DFT results

rhodium–platinum neutral-atom pair in isolation, classical trajectories on the repulsive branch of the lowest potential curve found, at the stated c.m. energy / scalar-relativistic ωB97M-V (remark: not checked against measurements) / diffusion cross-section Q⁽¹⁾ at E = 100 eV: 5.08 Å² / diffusion cross-section Q⁽¹⁾ at E = 300 eV: 3.40 Å² / diffusion cross-section Q⁽¹⁾ at E = 1000 eV: 2.03 Å² / diffusion cross-section Q⁽¹⁾ at E = 3000 eV: 1.15 Å²
nitrogen–hafnium neutral-atom pair in isolation, classical trajectories on the repulsive branch of the lowest potential curve found, at the stated c.m. energy / scalar-relativistic MP2 (remark: not checked against measurements; less sure, as one determinant describes the pair poorly) / diffusion cross-section Q⁽¹⁾ at E = 100 eV: 2.60 Å² / diffusion cross-section Q⁽¹⁾ at E = 300 eV: 1.63 Å² / diffusion cross-section Q⁽¹⁾ at E = 1000 eV: 0.839 Å² / diffusion cross-section Q⁽¹⁾ at E = 3000 eV: 0.402 Å²
magnesium–iridium neutral-atom pair in isolation, classical trajectories on the repulsive branch of the lowest potential curve found, at the stated c.m. energy / scalar-relativistic PBE0 (remark: not checked against measurements) / diffusion cross-section Q⁽¹⁾ at E = 100 eV: 3.75 Å² / diffusion cross-section Q⁽¹⁾ at E = 300 eV: 2.30 Å² / diffusion cross-section Q⁽¹⁾ at E = 1000 eV: 1.19 Å² / diffusion cross-section Q⁽¹⁾ at E = 3000 eV: 0.600 Å²
zirconium–cesium neutral-atom pair in isolation, classical trajectories on the repulsive branch of the lowest potential curve found, at the stated c.m. energy / scalar-relativistic PBE0 (remark: not checked against measurements) / diffusion cross-section Q⁽¹⁾ at E = 100 eV: 5.92 Å² / diffusion cross-section Q⁽¹⁾ at E = 300 eV: 3.64 Å² / diffusion cross-section Q⁽¹⁾ at E = 1000 eV: 1.94 Å² / diffusion cross-section Q⁽¹⁾ at E = 3000 eV: 1.03 Å²